compound; symmetry; system; functional; remark; result
gaseous CuCl(PMe3); -; name: chloro(trimethylphosphine)copper; ωB97M-V//ωB97X-D3(BJ); "not checked against measurements; the ion is at best metastable; a dipole-bound anion wouldn't show in this basis"; adiabatic electron affinity -0.58 eV
CuAl2; I4/mcm; Zn on Al's site; GGA-PBEsol; not checked against measurements; "formation energy relative to that of Zn's most stable site (extreme Cu-rich limit, where a native defect costs no energy) 0.00 eV; formation energy relative to that of Zn's most stable site (extreme Al-rich limit, where a native defect costs no energy) 0.60 eV; formation energy relative to that of Zn's most stable site (chemical potentials midway between their two extremes) 0.00 eV"
calcium disilicide (CaSi2); R-3m, #166; vacancy on the Si sublattice; PBEsol + transition-state theory with r2SCAN vibrations; the same calculation in r2SCAN missed its lab check on diffusion in compounds; log10 of the defect's own diffusion coefficient in cm²/s at 300 °C (in the basal plane) -3.0
HCN adsorbate on Si-terminated RhSi(011) with the MnP structure (lattice axes b < a < c); -; -; detailed balance with unit sticking on r2SCAN+rVV10//rev-vdW-DF2; the same calculation in rev-vdW-DF2 missed its lab check on binding energies; "log10 of the desorption rate constant in s⁻¹ (200 °C) 4.8; log10 of the desorption rate constant in s⁻¹ (300 °C) 6.9; log10 of the desorption rate constant in s⁻¹ (400 °C) 8.3"
dried non-crystalline SiO2 with strained, surface-exposed Si and free OH at an areal density of 1.4 nm⁻²; -; "N atom (in C2H6N; bonded to 2 C, and to Si of the surface) of reacted Mo(NMe2)4 (split into C6H18MoN3 (on O) and C2H6N (on Si)), surface concentration Γ = 0.69 nm⁻²"; r2SCAN ΔSCF on r2SCAN+rVV10 geometries; "not checked against measurements; one small patch, and a learned potential made the glass; the surface is metastable, as it has a lower form; other products may be lower"; "core-level N 1s binding-energy shift (relative to N bonded to 2 C and Mo in gaseous Mo(NMe2)4) 1.04 eV; initial-state part of the N 1s shift (relative to N bonded to 2 C and Mo in gaseous Mo(NMe2)4) 0.88 eV; final-state (screening) part of the N 1s shift (relative to N bonded to 2 C and Mo in gaseous Mo(NMe2)4) 0.16 eV"
gas-phase reaction ZrEt → Zr + Et; -; -; ωB97M(2)//PBE0-D3(BJ); "not checked against measurements; a ground state's spin is unsure; spin-orbit coupling is treated only roughly"; bond dissociation enthalpy at 298 K 225.3 kJ/mol
ZrO2 (Pca2₁) doped with Ce at 12.5% of the cation sublattice; -; zero external stress, single Zr28Ce4O64 SQS cell, lowest-lying free (unconstrained) switching path found, 32-f.u. cell; r2SCAN+rVV10; -; "volume per cation site (at the transition state) 34.82 Å³; computed band gap (at the transition state) 2.44 eV"
w-AlN; -; film orientation (0001), biaxial strain ε = +2%; LDA; not checked against measurements; "lattice constant a 3.150 Å; lattice constant c 4.880 Å"
interstitial molecular N2 in amorphous indium gallium oxide (In:Ga = 1:5); -; void-adjacent site where it sits as molecular N2 in charge state 0, neither N bonded to a metal, E_F at the CBM, relative to N2 gas; HISS; "a learned potential made the glass; not checked against measurements; without dispersion; one site in one model"; formation energy (charge 0) 1.07 eV
nickel disilicide (NiSi2); Fm-3m, #225; interstitial C; r²SCAN; "not checked against measurements; the real crystal may never be dilute in its defects"; "formation energy relative to that of C's most stable site (extreme Ni-rich limit, where a native defect costs no energy) 0.06 eV; formation energy relative to that of C's most stable site (extreme Si-rich limit, where a native defect costs no energy) 1.56 eV; formation energy relative to that of C's most stable site (chemical potentials midway between their two extremes) 0.81 eV"
isolated neutral He–Br diatomic system; -; lowest potential curve found, separated-atom asymptote set to zero; scalar-relativistic Hartree-Fock; not checked against measurements; "interaction energy (2.2 Å apart) 0.356 eV; interaction energy (2.4 Å apart) 0.178 eV; interaction energy (2.6 Å apart) 0.087 eV; interaction energy (2.8 Å apart) 0.042 eV"
decomposition of adsorbed TaNBr3 to adsorbed TaNBr2 and adsorbed Br on the nitrogen-terminated (10-11) face of ε-TaN; -; -; optB88-vdW//rev-vdW-DF2; this method puts whole depositions too far uphill; reaction energy (each species adsorbed separately) -0.66 eV
amorphous Si3N4 with 4.3 NH2 and 4.3 NH per nm²; -; "reaction Ru(tmm)(CO)3 → Ru(tmm)(CO)2* + CO (Ru(tmm)(CO)3 = tricarbonyl(trimethylenemethane)ruthenium) at a full inhibitor layer of 2,2,6,6-tetramethyl-3,5-heptanedione (enol) (bound by Hthd + NH2* → C11H19O2* + NH3; 1.7 per nm²), 1.16 nm² cell"; HSE06-D3(BJ)//r2SCAN+rVV10; "not checked against measurements; from a constrained structure, not a true saddle; its edge-sharing tetrahedra may be unusually reactive; one patch of a glass that a learned potential made; the slab has a lower form"; "transition-state energy (relative to the separated reactants) 4.77 eV; activation barrier (from the adsorbed state) 5.28 eV; shift of the transition-state energy by the inhibitor (inhibited less uninhibited surface, each at its best site) 3.93 eV"
gas-phase reaction Pt(CH3)2(cod) → Pt(cyclo[CH2CH2CHCHCH2CHCHCH])(CH3) + CH4; -; cod: 1,5-cyclooctadiene; r2SCAN-D4//PBE0-D3(BJ); not checked against measurements; reaction enthalpy at 298 K 104.4 kJ/mol
HfO2 (Pca2₁) doped with Sn at 6.25% of the cation sublattice; -; coherently strained (001) film, +2% biaxial, disorder represented by one Hf30Sn2O64 quasirandom cell, single ferroelectric domain, 1-axis long, 3-axis parallel to the fluorite-referenced polarization; GGA-PBEsol; not checked against measurements; "piezoelectric constant e33 -2.27 C/m²; piezoelectric constant e31 -3.54 C/m²; piezoelectric constant e32 -2.01 C/m²; piezoelectric constant e15 -0.65 C/m²; piezoelectric constant e24 0.41 C/m²"
WO2F2(OH)(H2O)⁻ (aq); -; distorted octahedral singlet complex; ωB97M-V/SMD//B3LYP-D4 with no outer waters; -; "HOMO energy -10.572 eV; LUMO energy (may be a diffuse state) 0.867 eV; continuum solvation energy -302.1 kJ/mol; dipole moment (about the center of mass) 7.74 D"
bixbyite In2O3; Ia-3; interstitial N, charge 0, spin 1/2, about C1 symmetry, nucleus: O with 4 In at 2.13 to 2.24 Å, 2.88 Å from the atom with the most spin; r2SCAN on HSE06 geometries; -; "quadrupole coupling eQVzz/h of ¹⁷O 1.56 MHz; net spin on the atom (in its Voronoi cell) 0.018 electrons"
amorphous InGaZnO4 (cooled at 3 K/ps); -; In atom (bonded to 4 O at 2.04 to 2.19 Å), defect-free, quenched sample 7; r²SCAN; "such values missed their lab check, which had only other elements; a learned potential made the glass"; "quadrupole coupling C_Q of ¹¹⁵In -311 MHz; field-gradient asymmetry η 0.51"
short-circuited RuO2(100)/Hf0.5Zr0.5O2(001)/RuO2(100) capacitor with a polar Pca2_1 film and O-terminated electrodes; -; 4 cation planes thick, ordered alloy, rutile RuO2 strained to fit the film, abrupt single-domain model, polarization counted from cubic fluorite, polarity named as it started, at the interface that the polarization points toward; r2SCAN+rVV10; "not checked against measurements; the film distorted out of its phase; the film reconstructed here"; "areal density of contacts from the film's O to the electrode's Ru 7.6 per nm²; shortest length of contacts from the film's O to the electrode's Ru 1.83 Å; mean length of contacts from the film's O to the electrode's Ru 1.98 Å; areal density of contacts from the film's Hf to the electrode's O 5.0 per nm²; shortest length of contacts from the film's Hf to the electrode's O 2.06 Å; mean length of contacts from the film's Hf to the electrode's O 2.14 Å"
amorphous HfO2 with 6.7 OH per 100 Å² of surface; -; "reaction O-H* + HfCp(NMe2)3 → O-Hf(C5H5)(NMe2)2* + HNMe2 (HfCp(NMe2)3 = (cyclopentadienyl)tris(dimethylamido)hafnium) at a full inhibitor layer of acetic acid (bound by AcOH + OH* → C2H3O2* + H2O; 6.7 per nm²), less one molecule per cell,, surface cell area 1.19 nm², p = 10 Pa"; transition-state theory on optB88-vdW//r2SCAN+rVV10; "not checked against measurements; a surface atom is drawn up, over an unknown barrier; from a constrained structure, not a true saddle; one patch of a glass that a learned potential made; the top may be a constrained point on the way into the layer; with estimated vibrations"; "Arrhenius activation energy of the reaction from the adsorbed state (250 °C) 2.50 eV; log10 of the rate constant of the reaction from the adsorbed state in s⁻¹ (250 °C) -16.0; log10 of the reaction probability per collision (250 °C) -26.4"
nickel monoaluminide (NiAl); Pm-3m, #221; interstitial P, energetically preferred site, P with 4 Ni and 4 Al neighbors, referenced to P2 gas; r²SCAN; not checked against measurements; "solution energy (without zero-point energy) 3.34 eV; solution energy (with zero-point energy) 3.39 eV"
loss of one H atom from adsorbed CH3CH2CH2C to the Ni/Si-terminated NiSi(111) surface, leaving CH3CH2CHC* and H*; -; -; r2SCAN+rVV10//rev-vdW-DF2; the same calculation in rev-vdW-DF2 missed its lab check; activation barrier from the adsorbed reactant 0.65 eV
TiN(110)/Pca2_1-Hf0.5Zr0.5O2(001)/TiN(110) heterostructure under short-circuit boundary conditions; -; 8 cation planes thick, ordered alloy, rock-salt TiN strained to fit the film, abrupt single-domain model, polarization counted from cubic fluorite, at the interface that the polarization points toward; r2SCAN+rVV10; "not checked against measurements; the film reconstructed here"; "distance from the film's outermost cations to the electrode's first plane 2.07 Å; buckling of the electrode's first plane 0.42 Å; Bader charge of the nearer half of the electrode 0.36 e/nm²; mean Bader charge of the film's outermost O -1.35 e; greatest height of the film's O beyond its outermost cations 0.85 Å"
gas-phase reaction GeF4(NH3) → GeF4 + NH3; -; -; ωB97M-V//PBE0-D3(BJ); not checked against measurements; "bond dissociation enthalpy at 298 K 70.1 kJ/mol; Gibbs energy of reaction at 298 K and 1 bar 30 kJ/mol; Gibbs energy of reaction at 500 K and 1 bar 2 kJ/mol; Gibbs energy of reaction at 700 K and 1 bar -25 kJ/mol"
Mo/1T-SnS2 monolayer with one upper-face S monovacancy (one Mo atom, no substrate); -; adsorbed from below; r2SCAN+rVV10; this method missed its lab check; height above the sheet's mid-plane -2.14 Å
NbPRh; Pnma, #62; relaxed using the r2SCAN functional, b the shortest axis and c the longest; r2SCAN + SOC + Boltzmann transport with a constant mean free path; the same calculation in r2SCAN missed its lab check; "apparent carrier density from the size of the mean Hall coefficient at 295 K 2.27 ×10²² cm⁻³; Hall mobility at 295 K per nm of mean free path 1.64 cm²/(V s)"
Pnma Rh2Si(010) under a thin melt-quenched Al2O3 layer; -; film areal density 50×10¹⁴ cm⁻², averaged over 2 structural models, A = 80 Å²; PBEsol + Boltzmann transport; "the same calculation in r2SCAN missed its lab check on pure metals; a learned potential made the layer; a wider cell would probably scatter more"; "diffuseness 1 - p of electron scattering (share of drift momentum lost, 0 if specular) 0.661; added resistivity times thickness per surface of a thick film (averaged over current directions) 15.01 μΩ cm nm; added resistivity times thickness per surface of a thick film (current along [100]) 20.13 μΩ cm nm; added resistivity times thickness per surface of a thick film (current along [001]) 9.90 μΩ cm nm"
HfSiO4; I41/amd; vacancy of O, charge -3, spin 1/2, about Cs symmetry, nucleus: Hf with 7 O at 2.09 to 2.38 Å and 1 Hf at 3.06 Å, 3.06 Å from the atom with the most spin; HSE; "hardly checked against measurements for such a metal; the state is in doubt; the orbital term is left out, and may be large; the isotropic part lacks core polarization"; "isotropic ¹⁷⁷Hf hyperfine coupling a -21.4 MHz; axial ¹⁷⁷Hf hyperfine coupling b (A∥ = a + 2b) -2.04 MHz"
layered hexagonal (held flat) AlN with Sc on 27.1% of the cation sites; -; clamped to the wurtzite phase's (0001) plane at 0% biaxial strain, one quasi-random Al35Sc13N48 cell; r2SCAN+rVV10; -; "effective coordination number of Al 3.6; mean bond length of Al 1.851 Å; effective coordination number of Sc 4.3; mean bond length of Sc 2.034 Å; effective coordination number of N 3.6; mean bond length of N 1.889 Å"
amorphous In-Ga oxide (In:Ga = 3:1); -; "O atom (bonded to 3 In; 3.03 Å from the defect) at interstitial H (charge -1; as a hydroxyl; nearest metals In at 2.7 Å, In at 2.7 Å, In at 2.7 Å, In at 2.8 Å and In at 2.9 Å)"; LAK on r2SCAN geometries; "such values missed their lab check; a learned potential made the glass; it may ionize in a larger cell; metals trap two of the electrons, and in HSE06 such forms are almost never as stable as charge +1"; quadrupole coupling C_Q of ¹⁷O -2.25 MHz
the first transition state in the aqueous cleavage of the Si-O bond of Si(OSiH3)F2-OSiH3 (a cluster model of SiO2) by OH⁻ with N(CH3)4⁺; -; "3 further explicit waters, etchant at 1 mol/L, its parts already together, associative path; at this point: Si-O forms and H transfer"; ωB97M-V/SMD//B3LYP-D4; -; "Si-O Wiberg bond order (bond to the leaving group) 0.75; intrinsic atomic orbital charge on the central Si 2.00 e; intrinsic atomic orbital charge on the leaving O -1.01 e; Si-O Wiberg bond order (forming bond) 0.20"
CH on Ir(111) with 3.9 preadsorbed C atoms per nm²; -; surface cell area 1.03 nm²; optB88-vdW//rev-vdW-DF2; "the same calculation in rev-vdW-DF2 missed its lab check on clean surfaces; the search may have missed a lower arrangement of the layer"; "formation energy (against CH4(g) and H2(g)) 0.94 eV; change in adsorption energy from the clean surface (positive if weaker) 0.45 eV"